First-principles data

SbGaO₃ (space group R3m, rhombohedral)
functional: MACE-MPA-0 (machine-learned potential)
single-crystal elastic constant C11: 185.5 GPa
single-crystal elastic constant C12: 93.30 GPa
single-crystal elastic constant C13: 11.00 GPa
single-crystal elastic constant C33: 130.9 GPa
single-crystal elastic constant C44: 2.22 GPa